Calculated properties

DFT (PBEsol) predicts that LaYSc2Ge2O10 in C2 (remark: doubtful: the cell and its end members may not have kept one structure) has an excess enthalpy over a mechanical mixture of C2/c LaScGeO5 and C2/c YScGeO5 of -0.049 meV atom⁻¹.